{"formula": "monoclinic Pb6 S2 Se3 Te1", "sg": "C2", "xc": "PBEsol", "ΔH_mix relative to Pb3SSe2 (C2/m) and Pb3STe2 (C2/m) [meV atom⁻¹]": 5.791}
{"formula": "monoclinic Pb3 S1 Se1 Te1", "sg": "C2", "xc": "rSCAN", "remark": "doubtful: it includes the strain energy of another functional's geometry", "ΔH_mix relative to Pb3SSe2 (C2/m) and Pb3STe2 (C2/m) [meV atom⁻¹]": 11.79}
{"formula": "monoclinic Pb6 S2 Se1 Te3", "sg": "C2", "xc": "HSE06", "remark": "doubtful: the cell and its end members may not have kept one structure", "ΔH_mix relative to Pb3SSe2 (C2/m) and Pb3STe2 (C2/m) [meV atom⁻¹]": 6.265}